First-principles data

crystal & system & functional & remark & C_Q (e²qQ/h) of ¹⁷O [MHz] \\
\hline
amorphous InGaZnO4 & O atom (bonded to 2 In and 1 Ga at 1.87 to 2.24 Å), defect-free, quenched sample 3 & LAK on r²SCAN geometries & such values missed their lab check; a learned potential made the glass & 5.48 \\